Relaxed structures from a DFT study of interstitial Pt in Ge4SeS3 (P-1)

They can include metastable forms and reference structures, such as a clean host or a free molecule. Learned potentials proposed many of the starting structures, and made any amorphous part.

A periodic cell (Ge32PtS24Se8), relaxed in r2SCAN+rVV10 with forces of up to 0.23 eV/Å left:
65
Lattice="2.3529 -11.3034 -0.0003 -11.5463 -0.0593 -0.0006 -3.515 2.8268 -10.6645" pbc="T T T"
Pt -11.813 -5.707 -10.48
Ge -12.498 -7.836 -9.489
Ge -6.785 -7.439 -9.366
Ge -9.856 -4.675 -9.426
Ge -13.663 -1.985 -9.367
Ge -8.002 -1.778 -9.412
Ge -4.338 -4.726 -9.275
Ge -11.449 0.98 -9.332
Ge -5.673 1.041 -9.346
S -9.149 -7.908 -9.066
S -3.405 -7.859 -9.07
S -10.352 -2.259 -9.102
S -4.52 -2.289 -9.111
S -8.059 0.631 -9.075
S -6.88 -5.054 -9.023
S -1.627 -4.514 -9.014
S -13.808 0.629 -9.044
Se -0.57 -7.671 -6.984
S -9.791 -5.07 -7.045
S -10.883 0.575 -6.995
S -5.116 0.593 -7.011
Se -6.313 -7.832 -6.883
S -4.044 -5.048 -6.877
Se -7.475 -2.167 -6.928
Se -1.751 -2.016 -6.83
Ge -4.929 -1.823 -6.768
Ge -9.606 -7.457 -6.723
Ge -3.796 -7.451 -6.692
Ge -7.397 -4.699 -6.698
Ge -10.754 -1.829 -6.737
Ge -8.517 0.945 -6.71
Ge -2.75 1.048 -6.726
Ge -1.647 -4.605 -6.643
Ge -9.974 -9.542 -3.982
Ge -4.175 -9.548 -4.011
Ge -7.708 -6.755 -3.994
Ge -1.998 -6.723 -3.984
Ge -5.314 -3.857 -3.97
Ge -11.097 -3.826 -3.98
Ge -8.832 -1.145 -3.984
Ge -3.108 -1.091 -3.951
Se -11.016 -6.372 -3.82
S -7.572 -9.181 -3.687
S -1.836 -9.13 -3.678
Se -5.209 -6.394 -3.735
Se -12.15 -0.737 -3.712
Se -6.35 -0.75 -3.697
S -8.715 -3.517 -3.622
S -2.937 -3.496 -3.644
S -4.689 -9.164 -1.595
S 1.073 -9.06 -1.623
S -8.155 -6.369 -1.603
S -2.329 -6.34 -1.594
S -5.772 -3.547 -1.58
S -0.016 -3.492 -1.607
S -9.276 -0.661 -1.563
S -3.474 -0.656 -1.573
Ge -6.965 -9.64 -1.467
Ge 0.965 -6.626 -1.358
Ge -1.297 -9.536 -1.294
Ge -2.399 -3.915 -1.281
Ge -4.721 -6.712 -1.241
Ge -8.164 -3.934 -1.234
Ge -5.831 -1.128 -1.183
Ge -0.132 -1.081 -1.212

A periodic cell (Ge32PtS24Se8, charge +3, atomic moments summing to 0.7 μB), relaxed in r2SCAN+rVV10:
65
Lattice="2.3529 -11.3034 -0.0003 -11.5463 -0.0593 -0.0006 -3.515 2.8268 -10.6645" pbc="T T T"
Ge -6.965 -7.296 -9.49
Ge -1.059 -7.557 -9.439
Ge -4.452 -4.648 -9.366
Ge -2.247 -1.881 -9.359
Ge -5.652 0.956 -9.371
Ge -10.157 -4.988 -9.29
Ge -11.354 0.617 -9.32
S -3.446 -7.928 -9.154
S -9.416 -7.267 -9.236
S -12.495 -5.174 -9.166
Ge -8.265 -1.654 -9.166
S -6.803 -4.954 -9.05
S -4.635 -2.26 -9.067
S -13.774 0.451 -9.111
S -8.069 0.662 -9.093
S -10.665 -1.748 -8.932
S -3.857 -5.115 -7.054
Se -6.399 -7.781 -7.025
S -9.778 -4.851 -6.997
S -5.104 0.578 -7.018
Se -0.588 -7.843 -6.943
Se -7.571 -2.14 -6.887
S -11.039 0.762 -6.91
Ge -3.832 -7.518 -6.808
Ge -9.658 -7.324 -6.788
Se -1.874 -2.223 -6.842
Ge -7.355 -4.653 -6.704
Ge -1.501 -4.741 -6.726
Ge -5.004 -1.809 -6.722
Ge -2.715 0.92 -6.735
Ge -8.644 1.037 -6.646
Ge -11.084 -1.588 -6.107
Ge -4.042 -9.654 -4.091
Ge -7.705 -6.803 -4.077
Ge -9.991 -9.498 -4.009
Ge -1.888 -6.854 -4.033
Ge -5.344 -3.918 -4.02
Ge -3.211 -1.143 -3.969
Se -5.184 -6.455 -3.889
Ge -11.245 -3.908 -3.916
Ge -8.908 -1.066 -3.914
S -7.576 -9.18 -3.757
Se -12.218 -0.744 -3.77
S -1.705 -9.245 -3.682
Se -10.978 -6.409 -3.673
S -8.859 -3.48 -3.718
Se -6.377 -0.848 -3.666
S -3.01 -3.551 -3.643
S -4.631 -9.241 -1.683
S -8.103 -6.268 -1.661
S 1.179 -9.21 -1.614
Ge -4.615 -6.956 -1.572
S -2.394 -6.392 -1.616
S -5.918 -3.713 -1.603
S -0.134 -3.532 -1.562
S -9.309 -0.657 -1.566
S -3.468 -0.746 -1.585
Ge -7.094 -9.551 -1.425
Ge -8.362 -3.856 -1.427
Ge -1.219 -9.62 -1.294
Ge -2.539 -3.929 -1.292
Ge -0.116 -1.106 -1.216
Ge 1.096 -6.824 -1.146
Ge -5.827 -1.169 -1.139
Pt -6.102 -5.849 -0.057

A periodic cell (Ge32PtS24Se8, charge +3, atomic moments summing to 0.7 μB), relaxed in r2SCAN+rVV10:
65
Lattice="2.3529 -11.3034 -0.0003 -11.5463 -0.0593 -0.0006 -3.515 2.8268 -10.6645" pbc="T T T"
Ge -6.762 -7.833 -9.513
Ge -12.586 -7.468 -9.474
Ge -13.744 -1.885 -9.448
Ge -8.039 -1.878 -9.437
Ge -11.467 0.918 -9.389
Ge -5.742 1.052 -9.409
Ge -10.298 -4.67 -9.309
S -9.117 -7.944 -9.186
S -4.628 -2.219 -9.162
S -3.374 -7.86 -9.133
S -12.721 -5.066 -9.103
Ge -4.982 -4.472 -9.058
S -10.409 -2.261 -9.116
S -13.853 0.537 -9.134
S -8.146 0.805 -9.101
S -7.252 -4.584 -8.943
Se -6.351 -7.672 -7.056
S -4.046 -5.034 -7.064
S -5.16 0.64 -7.07
Se -0.489 -7.839 -7.02
Se -1.759 -2.159 -6.958
S -10.957 0.606 -7.034
S -9.948 -5.051 -6.913
Se -7.621 -1.965 -6.891
Ge -9.549 -7.464 -6.756
Ge -3.836 -7.452 -6.806
Ge -1.619 -4.67 -6.772
Ge -2.757 0.95 -6.774
Ge -10.781 -1.8 -6.741
Ge -5.088 -1.728 -6.699
Ge -8.593 1.056 -6.735
Ge -7.768 -4.422 -6.08
Ge -4.111 -9.484 -4.061
Ge -3.03 -1.151 -4.076
Ge -9.849 -9.572 -4.049
Ge -1.938 -6.742 -4.046
Ge -11.226 -3.884 -4.023
Ge -5.343 -3.776 -3.979
Ge -8.923 -1.007 -4.024
Ge -7.795 -6.78 -3.94
Se -5.297 -6.31 -3.853
S -1.726 -9.169 -3.8
Se -11.014 -6.41 -3.761
S -8.804 -3.472 -3.796
Se -12.096 -0.78 -3.752
Se -6.38 -0.668 -3.766
S -2.957 -3.528 -3.662
S -7.524 -9.145 -3.579
Ge -1.116 -9.656 -1.611
S 1.117 -9.152 -1.649
S -4.544 -9.038 -1.639
S -2.418 -6.37 -1.645
S -8.173 -6.312 -1.599
S -5.847 -3.461 -1.61
S -0.015 -3.521 -1.631
S -9.226 -0.725 -1.62
S -3.484 -0.659 -1.646
Ge -4.834 -6.602 -1.403
Ge -8.239 -3.889 -1.361
Ge 0.988 -6.685 -1.274
Ge -2.396 -3.885 -1.284
Ge -5.885 -1.059 -1.309
Ge -6.962 -9.653 -1.166
Ge -11.608 -1.16 -1.235
Pt -2.632 -8.577 -0.101

A periodic cell (Ge32PtS24Se8, charge +3, atomic moments summing to 0.7 μB), relaxed in r2SCAN+rVV10 with forces of up to 0.12 eV/Å left:
65
Lattice="2.3529 -11.3034 -0.0003 -11.5463 -0.0593 -0.0006 -3.515 2.8268 -10.6645" pbc="T T T"
Ge -13.779 -1.792 -9.461
Ge -6.812 -7.438 -9.439
Ge -1.13 -7.334 -9.438
Ge -10.255 -4.7 -9.357
Ge -4.477 -4.641 -9.369
Ge -7.917 -1.778 -9.416
Ge -11.429 1.026 -9.38
Ge -5.744 1.086 -9.369
S -9.21 -7.884 -9.117
S -3.485 -7.81 -9.071
S -6.864 -5.025 -9.098
S -10.299 -2.267 -9.128
S -4.565 -2.197 -9.087
S -13.859 0.632 -9.092
S -12.672 -5.006 -9.007
S -8.096 0.639 -9.015
S -9.709 -5.084 -7.012
S -4 -4.986 -6.984
S -10.999 0.545 -6.996
S -5.146 0.639 -6.984
Se -6.367 -7.796 -6.927
Se -0.568 -7.733 -6.94
Se -7.419 -2.168 -6.926
Se -1.636 -2.037 -6.923
Ge -2.931 1.178 -6.893
Ge -9.521 -7.47 -6.774
Ge -10.628 -1.876 -6.819
Ge -4.924 -1.824 -6.754
Ge -3.866 -7.399 -6.672
Ge -7.322 -4.706 -6.709
Ge -1.65 -4.644 -6.614
Ge -8.585 1.006 -6.604
Pt -1.53 0.075 -5.273
Ge -4.177 -9.57 -3.972
Ge -7.678 -6.732 -3.999
Ge -1.887 -6.749 -3.97
Ge -5.378 -3.911 -4.008
Ge -10.095 -9.326 -3.866
Se -10.82 -6.858 -3.883
Ge -8.977 -1.092 -3.89
Ge -3.416 -1 -3.926
Se -5.145 -6.436 -3.772
Ge -11.188 -3.863 -3.831
Se -6.097 -0.792 -3.769
S -7.766 -9.164 -3.745
S -8.827 -3.498 -3.688
S -3.042 -3.338 -3.736
Se -11.647 -1.27 -3.7
S -1.883 -9.099 -3.605
S 1.123 -9.309 -1.564
S -4.696 -9.211 -1.626
S -8.055 -6.369 -1.614
S -2.281 -6.25 -1.632
S -5.796 -3.595 -1.624
S -3.408 -0.638 -1.597
S -9.156 -0.692 -1.496
S -0.021 -3.575 -1.446
Ge -7.065 -9.56 -1.307
Ge -1.313 -9.537 -1.255
Ge -10.407 -6.876 -1.31
Ge -4.668 -6.769 -1.28
Ge -8.196 -3.942 -1.33
Ge -2.472 -3.849 -1.32
Ge -5.809 -1.19 -1.251
Ge -11.519 -1.186 -1.075

A periodic cell (Ge32PtS24Se8, charge +1, atomic moments summing to 0.7 μB), relaxed in r2SCAN+rVV10 with forces of up to 0.17 eV/Å left:
65
Lattice="2.3529 -11.3034 -0.0003 -11.5463 -0.0593 -0.0006 -3.515 2.8268 -10.6645" pbc="T T T"
Ge -6.809 -7.435 -9.45
Ge -12.581 -7.453 -9.444
Ge -10.343 -4.623 -9.399
Ge -4.505 -4.589 -9.376
Ge -13.733 -1.87 -9.412
Ge -7.987 -1.814 -9.394
Ge -11.417 0.984 -9.392
Ge -5.657 1.037 -9.353
S -9.177 -7.887 -9.144
S -3.426 -7.798 -9.107
S -6.935 -5.029 -9.145
S -10.375 -2.202 -9.079
S -4.592 -2.15 -9.147
S -13.8 0.542 -9.095
S -8.044 0.612 -9.08
S -12.739 -5.077 -8.968
S -9.774 -5.058 -7.088
Se -0.511 -7.846 -6.983
S -4.529 -4.883 -7.009
S -10.908 0.619 -7.027
S -5.127 0.662 -7.028
Se -6.363 -7.849 -6.92
Se -7.465 -2.183 -6.917
Se -1.704 -2.185 -6.901
Ge -9.568 -7.446 -6.798
Ge -3.908 -7.391 -6.802
Ge -4.954 -1.788 -6.777
Ge -7.337 -4.715 -6.715
Ge -10.764 -1.769 -6.717
Ge -8.535 0.941 -6.721
Ge -2.741 0.954 -6.747
Ge -1.111 -4.646 -6.557
Pt -3.014 -5.601 -5.347
Ge -9.863 -9.558 -4.022
Ge -4.157 -9.44 -3.99
Ge -7.659 -6.799 -3.998
Ge -11.121 -3.858 -3.966
Ge -8.886 -1.083 -3.985
Ge -3.08 -1.073 -4.045
Ge -5.452 -3.799 -3.898
Se -12.118 -0.78 -3.771
Se -6.364 -0.667 -3.778
S -7.492 -9.195 -3.687
S -1.756 -9.087 -3.676
Ge -1.737 -6.792 -3.729
Se -10.904 -6.407 -3.748
S -8.763 -3.504 -3.681
S -3.033 -3.523 -3.689
Se -5.18 -6.325 -3.639
S -3.486 -0.655 -1.653
S -4.605 -9.16 -1.614
S 1.21 -9.155 -1.63
S -8.071 -6.334 -1.604
S -0.069 -3.465 -1.612
S -5.866 -3.438 -1.571
S -9.264 -0.69 -1.605
S -2.285 -6.299 -1.521
Ge -7.01 -9.576 -1.311
Ge -1.159 -9.572 -1.257
Ge -8.246 -3.9 -1.306
Ge -2.432 -3.86 -1.294
Ge -11.644 -1.096 -1.259
Ge -5.88 -1.007 -1.273
Ge -10.405 -6.804 -1.225
Ge -4.684 -6.782 -1.125

A periodic cell (Ge32PtS24Se8, charge +1, atomic moments summing to 0.7 μB), relaxed in r2SCAN+rVV10 with forces of up to 0.19 eV/Å left:
65
Lattice="2.3529 -11.3034 -0.0003 -11.5463 -0.0593 -0.0006 -3.515 2.8268 -10.6645" pbc="T T T"
Ge -8.069 -1.771 -9.497
Ge -6.764 -7.492 -9.427
Ge -10.273 -4.655 -9.43
Ge -2.219 -1.824 -9.421
Ge -11.426 0.954 -9.37
Ge -5.725 1.016 -9.436
Ge -12.47 -7.628 -9.296
S -9.144 -7.906 -9.099
S -3.345 -7.829 -9.065
S -12.651 -5.197 -9.055
S -6.83 -5.044 -9.057
Ge -4.569 -4.562 -9.143
S -4.615 -2.252 -9.063
S -10.434 -2.243 -9.096
S -13.829 0.519 -9.085
S -8.115 0.648 -9.083
S -5.163 0.627 -7.051
S -9.713 -5.101 -7.038
Se -7.562 -2.148 -6.973
S -10.934 0.57 -7
Se -6.291 -7.824 -6.944
S -3.959 -5.048 -6.942
Se -1.735 -2.218 -6.95
Se -0.463 -7.885 -6.849
Ge -9.484 -7.498 -6.725
Ge -3.808 -7.474 -6.668
Ge -1.56 -4.71 -6.679
Ge -10.768 -1.843 -6.712
Ge -8.553 0.937 -6.692
Ge -2.765 0.872 -6.709
Ge -7.392 -4.65 -6.645
Ge -5.091 -1.739 -6.632
Ge -9.878 -9.621 -4.012
Ge -4.115 -9.506 -3.964
Ge -1.928 -6.766 -3.963
Ge -7.776 -6.732 -3.96
Ge -11.129 -3.948 -3.959
Ge -5.382 -3.837 -3.929
Ge -8.955 -1.064 -3.914
Ge -3.128 -1.066 -3.916
S -7.495 -9.137 -3.787
Se -12.123 -0.904 -3.814
Se -10.967 -6.538 -3.684
Se -5.264 -6.364 -3.746
S -8.768 -3.484 -3.666
Se -6.401 -0.731 -3.743
S -1.717 -9.145 -3.6
S -3.012 -3.469 -3.644
S -9.887 -9.701 -1.612
S -4.603 -9.159 -1.64
S -8.195 -6.297 -1.564
S -2.387 -6.306 -1.628
S -0.046 -3.61 -1.621
S -5.848 -3.517 -1.571
S -9.354 -0.604 -1.566
S -3.553 -0.616 -1.539
Ge -7.2 -9.477 -1.394
Ge -4.732 -6.786 -1.283
Ge -8.243 -3.881 -1.319
Ge -2.424 -3.903 -1.326
Ge -0.192 -0.942 -1.278
Ge -1.623 -9.528 -1.239
Ge 0.949 -6.385 -1.203
Ge -5.91 -1.106 -1.247
Pt 0.306 -8.489 -0.109

A periodic cell (Ge32PtS24Se8), relaxed in r2SCAN+rVV10 with forces of up to 0.28 eV/Å left:
65
Lattice="2.3529 -11.3034 -0.0003 -11.5463 -0.0593 -0.0006 -3.515 2.8268 -10.6645" pbc="T T T"
Pt -3.789 -2.863 -10.485
Ge -13.386 -1.874 -9.466
Ge -6.854 -7.452 -9.404
Ge -1.091 -7.45 -9.38
Ge -4.417 -4.999 -9.448
Ge -11.487 0.988 -9.357
Ge -10.262 -4.675 -9.295
Ge -7.894 -1.91 -9.331
Ge -5.585 0.872 -9.305
S -9.226 -7.897 -9.092
S -6.887 -5.052 -9.077
S -13.852 0.546 -9.082
S -8.01 0.527 -9.106
S -3.434 -7.84 -9.038
S -12.643 -5.102 -9.041
S -10.416 -2.293 -9.018
S -5.2 -1.757 -9.04
S -4.01 -4.961 -7.06
S -9.737 -5.109 -6.958
Se -1.853 -2.159 -6.958
S -10.922 0.561 -7.013
Se -6.346 -7.862 -6.923
Se -0.559 -7.816 -6.914
S -5.189 0.706 -6.902
Se -7.619 -2.196 -6.8
Ge -8.522 0.9 -6.763
Ge -9.591 -7.517 -6.727
Ge -3.842 -7.394 -6.725
Ge -7.361 -4.718 -6.697
Ge -1.647 -4.663 -6.698
Ge -10.847 -1.85 -6.698
Ge -5.07 -1.75 -6.682
Ge -2.79 0.966 -6.708
Ge -9.902 -9.593 -3.989
Ge -4.206 -9.539 -3.958
Ge -7.723 -6.843 -4.011
Ge -2.021 -6.743 -3.991
Ge -11.148 -3.887 -4.005
Ge -5.438 -3.869 -3.978
Ge -8.905 -1.127 -3.963
Ge -3.155 -1.021 -3.959
Se -11.032 -6.436 -3.797
S -1.837 -9.125 -3.664
Se -5.256 -6.401 -3.711
S -8.786 -3.542 -3.674
S -3.051 -3.446 -3.727
Se -12.173 -0.784 -3.681
Se -6.391 -0.762 -3.702
S -7.558 -9.22 -3.622
S -4.634 -9.196 -1.572
S 1.09 -9.121 -1.578
S -8.188 -6.358 -1.597
S -2.4 -6.246 -1.605
S -5.863 -3.561 -1.591
S -0.138 -3.532 -1.618
S -9.271 -0.748 -1.563
S -3.526 -0.651 -1.578
Ge -10.452 -6.861 -1.442
Ge -2.579 -3.81 -1.409
Ge -1.341 -9.545 -1.303
Ge -8.277 -3.902 -1.314
Ge -7.014 -9.634 -1.24
Ge -4.749 -6.774 -1.185
Ge -5.892 -1.137 -1.196
Ge -0.097 -1.11 -1.149

A periodic cell (Ge32PtS24Se8, charge +2), relaxed in r2SCAN+rVV10:
65
Lattice="2.3529 -11.3034 -0.0003 -11.5463 -0.0593 -0.0006 -3.515 2.8268 -10.6645" pbc="T T T"
Pt -9.544 -2.944 -10.571
Ge -6.954 -7.282 -9.481
Ge -7.578 -1.863 -9.46
Ge -1.03 -7.519 -9.445
Ge -11.34 0.578 -9.358
Ge -5.649 1.011 -9.386
Ge -4.444 -4.609 -9.341
Ge -2.199 -1.904 -9.345
S -9.407 -7.169 -9.231
Ge -10.12 -4.91 -9.2
S -3.417 -7.873 -9.148
S -12.447 -5.136 -9.132
S -13.766 0.445 -9.124
S -8.023 0.559 -9.139
S -6.785 -4.956 -8.993
S -4.65 -2.239 -9.017
S -10.924 -1.782 -9.044
Se -0.572 -7.856 -6.956
Se -6.379 -7.802 -7.045
S -3.849 -5.087 -7.029
S -5.106 0.603 -7.015
S -10.981 0.749 -6.96
S -9.775 -4.847 -6.916
Se -7.607 -2.121 -6.941
Ge -3.833 -7.492 -6.803
Ge -9.655 -7.324 -6.77
Se -1.838 -2.203 -6.813
Ge -2.701 0.899 -6.759
Ge -8.566 0.998 -6.76
Ge -1.494 -4.72 -6.702
Ge -5.058 -1.782 -6.67
Ge -7.342 -4.596 -6.628
Ge -10.895 -1.671 -6.553
Ge -4.074 -9.692 -4.056
Ge -10.012 -9.557 -3.996
Ge -1.988 -6.869 -4.039
Ge -7.825 -6.792 -4.041
Ge -3.171 -1.127 -3.95
Ge -11.273 -3.871 -3.942
Ge -5.396 -3.918 -3.93
Ge -8.895 -1.057 -3.925
Se -5.283 -6.451 -3.824
Se -11.08 -6.412 -3.775
S -7.622 -9.169 -3.743
S -1.748 -9.249 -3.666
S -3.049 -3.555 -3.651
S -8.864 -3.482 -3.708
Se -12.187 -0.776 -3.745
Se -6.372 -0.864 -3.57
S -4.67 -9.22 -1.661
S -8.262 -6.303 -1.685
S 1.132 -9.182 -1.611
S -2.423 -6.383 -1.612
S -0.136 -3.547 -1.57
S -9.332 -0.651 -1.573
S -3.447 -0.745 -1.552
Ge -4.66 -6.935 -1.511
S -5.929 -3.78 -1.492
Ge -7.138 -9.555 -1.411
Ge -8.409 -3.901 -1.416
Ge -1.237 -9.624 -1.279
Ge 0.964 -6.774 -1.275
Ge -2.528 -3.923 -1.319
Ge -0.15 -1.091 -1.235
Ge -5.778 -1.208 -0.977

A periodic cell (Ge32PtS24Se8, charge +2), relaxed in r2SCAN+rVV10 with forces of up to 0.17 eV/Å left:
65
Lattice="2.3529 -11.3034 -0.0003 -11.5463 -0.0593 -0.0006 -3.515 2.8268 -10.6645" pbc="T T T"
Ge -1.121 -7.512 -9.512
Ge -6.861 -7.456 -9.401
Ge -4.619 -4.601 -9.363
Ge -2.221 -1.867 -9.435
Ge -7.985 -1.845 -9.366
Ge -5.736 1.034 -9.395
Ge -10.427 -4.606 -9.341
Ge -11.465 0.997 -9.348
S -12.876 -5.122 -9.155
S -4.629 -2.155 -9.162
S -9.22 -7.849 -9.072
S -3.46 -7.817 -9.066
S -7.055 -5.041 -9.107
S -10.4 -2.199 -9.077
S -13.838 0.47 -9.093
S -8.097 0.57 -9.06
S -5.194 0.663 -7.068
Se -0.546 -7.977 -7.024
S -10.973 0.613 -6.997
Se -6.25 -7.885 -6.915
S -10.48 -4.997 -6.909
Ge -1.299 -4.765 -6.863
S -4.592 -4.603 -6.926
Se -7.419 -2.264 -6.883
Se -1.648 -2.34 -6.861
Ge -4.939 -1.789 -6.755
Ge -2.808 0.853 -6.751
Ge -9.704 -7.379 -6.734
Ge -7.015 -4.778 -6.69
Ge -10.722 -1.781 -6.7
Ge -8.584 0.908 -6.688
Ge -3.681 -7.87 -6.642
Pt -3.098 -5.724 -5.47
Ge -7.601 -6.852 -4.123
Ge -9.838 -9.566 -4.027
Ge -4.146 -9.459 -3.991
Ge -8.869 -1.088 -3.956
Ge -11.107 -3.799 -3.917
Ge -3.102 -0.993 -3.937
Ge -1.701 -6.795 -3.825
Se -10.882 -6.385 -3.772
Se -5.039 -6.267 -3.76
Ge -5.402 -3.705 -3.85
Se -6.34 -0.666 -3.76
S -7.458 -9.228 -3.689
S -1.74 -9.089 -3.715
Se -12.117 -0.766 -3.742
S -8.748 -3.5 -3.634
S -3.024 -3.378 -3.604
S -7.992 -6.36 -1.679
S 1.214 -9.154 -1.631
S -4.567 -9.148 -1.625
S -2.253 -6.285 -1.618
S -0.038 -3.47 -1.568
S -9.234 -0.68 -1.567
S -3.488 -0.582 -1.556
S -5.846 -3.455 -1.533
Ge -6.985 -9.565 -1.311
Ge -1.179 -9.496 -1.269
Ge -10.349 -6.809 -1.281
Ge -8.221 -3.945 -1.291
Ge -2.413 -3.825 -1.264
Ge -4.615 -6.768 -1.247
Ge -11.607 -1.101 -1.243
Ge -5.881 -1.005 -1.236

A periodic cell (Ge32PtS24Se8, charge +1, atomic moments summing to 0.7 μB), relaxed in r2SCAN+rVV10 with forces of up to 0.25 eV/Å left:
65
Lattice="2.3529 -11.3034 -0.0003 -11.5463 -0.0593 -0.0006 -3.515 2.8268 -10.6645" pbc="T T T"
Pt -9.557 -2.885 -10.568
Ge -7.644 -1.839 -9.465
Ge -1.047 -7.484 -9.411
Ge -6.892 -7.449 -9.41
Ge -10.166 -5.003 -9.43
Ge -13.705 -1.938 -9.353
Ge -5.675 0.997 -9.367
Ge -4.511 -4.637 -9.331
Ge -11.38 0.804 -9.326
S -3.431 -7.889 -9.124
S -9.253 -7.76 -9.085
S -12.584 -5.129 -9.124
S -10.982 -1.778 -9.095
S -13.792 0.488 -9.108
S -8.05 0.552 -9.109
S -6.872 -5.052 -9.021
S -4.684 -2.255 -9.029
S -9.786 -4.981 -7.068
Se -6.331 -7.851 -6.958
S -3.916 -5.09 -7.014
Se -7.632 -2.172 -6.972
S -5.136 0.588 -7.01
Se -0.567 -7.845 -6.919
S -10.965 0.686 -6.928
Ge -3.808 -7.497 -6.771
Se -1.847 -2.193 -6.829
Ge -2.732 0.913 -6.753
Ge -9.61 -7.425 -6.742
Ge -7.422 -4.676 -6.682
Ge -1.544 -4.713 -6.732
Ge -10.855 -1.762 -6.701
Ge -5.073 -1.818 -6.696
Ge -8.561 0.938 -6.72
Ge -9.976 -9.551 -3.964
Ge -4.094 -9.586 -4.027
Ge -7.778 -6.766 -4.012
Ge -1.915 -6.839 -4.036
Ge -11.26 -3.894 -3.959
Ge -5.367 -3.863 -4.018
Ge -3.151 -1.089 -3.952
Ge -8.948 -1.02 -3.951
Se -5.243 -6.406 -3.837
S -7.594 -9.136 -3.658
Se -11.012 -6.418 -3.686
S -3.026 -3.512 -3.659
S -8.872 -3.449 -3.739
Se -12.176 -0.779 -3.729
Se -6.408 -0.775 -3.666
S -1.752 -9.214 -3.633
S 1.165 -9.181 -1.58
S -4.657 -9.148 -1.611
S -8.143 -6.252 -1.624
S -2.404 -6.345 -1.616
S -5.927 -3.598 -1.622
S -0.138 -3.514 -1.58
S -3.493 -0.732 -1.561
S -9.324 -0.645 -1.571
Ge -4.659 -6.838 -1.498
Ge -8.366 -3.823 -1.438
Ge -7.084 -9.543 -1.316
Ge -2.527 -3.9 -1.317
Ge -1.222 -9.612 -1.242
Ge 1.059 -6.769 -1.161
Ge -0.159 -1.071 -1.222
Ge -5.862 -1.148 -1.139
